At the LDA level, Pb2SSe (C2/m) shows a V/N of 26 Å³ per atom.
According to LDA, the tin oxide SnO<sub>2</sub> (Fd-3m, #227) (lattice fixed to that of TiO<sub>2</sub>) has an average nearest-neighbour interatomic distance of 1.795 Å and an average Sn-site bond length (4 nearest neighbors) of 1.795 Å.